Computed values

Crystal & Symmetry & Case & Theory & Remark & Result \\
\hline
F diffusion within the Σ5 symmetric tilt grain boundary with (210) boundary plane and [001] tilt axis in fcc Ir & - & - & DFT-PBEsol & the same calculation in r2SCAN missed its lab check & Q = E$_{f}$ + E$_{m}$ along [001] (E$_{f}$ = 0 if no defect must form) 1.43 eV; Q = E$_{f}$ + E$_{m}$ along [1-20] (E$_{f}$ = 0 if no defect must form) 1.52 eV; minimum activation energy over directions, referenced to bulk diffusion -1.84 eV; E$_{a}$,gb(min) − E$_{a}$,bulk + ΔE$_{seg}$ -3.27 eV \\
MoO$_{2}$Cl$_{2}$ adsorbed on the clean TiC(100) surface & - & coverage 0.82 per nm², intact & r2SCAN+rVV10 & - & shortest bond from adsorbate Cl to surface Ti 2.54 Å; shortest bond from adsorbate O to surface Ti 2.00 Å; shortest bond from adsorbate Mo to surface C 1.89 Å; largest Mo-Cl bond length change upon adsorption 0.225 Å; largest Mo-O bond length change upon adsorption 0.116 Å \\
SiH3Cl adsorbed on Si-terminated C54-TiSi2(111) precovered with 15.4 F per nm² & - & 1.36 nm² cell & rev-vdW-DF2 & this method missed its lab check on clean surfaces; the surface itself rearranges; the layer rearranges into a lower form than its reference; the layer has a lower arrangement that the search missed; may include a further rebuilding of the surface & adsorption energy E$_{ads}$ (negative = bound) -0.26 eV \\
silicon carbodiimide nitride (Si$_{2}$CN$_{4}$) & Aea2 & Ti interstitial & hybrid DFT (HSE06) & - & Ti–N nearest-neighbour bond length for charge -3 2.01 Å \\
low-density amorphous structure of InGaZnO$_{4}$ at 4.75 grams per cubic centimetre & - & O atom (neighbours Zn at 1.84 Å (which has 3 O), Zn at 1.91 Å (4 O), In at 2.02 Å (4 O)), defect-free, quenched sample 6, rearranged to a lower form, 1 eV broadening, energy scale calibrated to ZnO's measured peak & LAK with a full core hole on r2SCAN geometries & such values missed their lab check; a learned potential made the glass & E$_{onset}$ (O K-edge, σ = 0.25 Mb) 531.70 eV; O K-edge XAS intensity-weighted average energy (IWAE, 528–548 eV) 538.33 eV; 1st peak energy in O K-XANES (of 3 peaks) 534.0 eV; O K-edge absorption peak energy (2nd of 3 peaks) 537.2 eV; energy of the 3rd of 3 absorption maxima at the oxygen K edge 543.6 eV \\
low-cristobalite SiO$_{2}$ (101) facet terminated by single silanols at 4.9/nm² & - & surface O atom (bonded to Si, and to Ru of the adsorbate; accepting an H bond from O; 0.5 Å below the adsorbate-free surface's top heavy atom) beside the adsorbed product of the step O-Ru(EtCp)* + O3 → O-Ru(EtCpO3)* (earlier: Ru(EtCp)(dmpd) binds at O-H and loses dmpd as Hdmpd; dmpd = 2,4-dimethylpentadienyl), coverage 0.61 per nm² & r2SCAN on r2SCAN+rVV10 geometries & the product may have lower forms & ground-state q$_{Bader}$(O) -1.43 e; O Bader charge (core-hole state, incl. hole charge) -0.85 e \\
Hf(NMe2)4 adsorbed on bare anatase TiO2(001) & - & coverage 0.78 per nm², intact & r2SCAN+rVV10 & the real surface's reconstruction is left out; the surface is metastable, as it has a lower form; at best metastable, as a reacted form is lower in r2SCAN+rVV10; a bond of the surface opens & E$_{def}$(surface) 2.74 eV; adsorbate deformation energy 3.66 eV; E$_{int}$ between the deformed adsorbate and surface -11.13 eV; E$_{ads}$,nl (nonlocal dispersion part of the adsorption energy) -0.91 eV \\
amorphous In-Zn-O with In:Zn = 1:2 & - & Zn atom (bonded to 4 O; 3.93 Å from the defect) at an O vacancy with one H 2.9 Å away (charge -1; as H on metal; the missing O was bonded to 1 In and 3 Zn; the metals nearest to the vacant site are Zn at 1.5 Å, Zn at 1.6 Å, Zn at 1.9 Å, In at 2.7 Å and In at 2.9 Å) & DFT (r2SCAN) & such values missed their lab check; a learned potential made the glass; metals trap two of the electrons, and in HSE06 such forms are almost never as stable as charge +1 & nuclear quadrupole coupling constant C_Q of ⁶⁷Zn 29.3 MHz; quadrupole asymmetry parameter η 0.48 \\